{"compound": "Cu2GeS3", "space_group": "Imm2", "system": "point defect Ge(i)", "method": "r2SCAN with HSE06 band edges", "remark": "further charges may be stable", "trap level E_t − E_v (0/2+) [eV]": 0.21, "trap depth E_c − E_t (0/2+) [eV]": 0.44}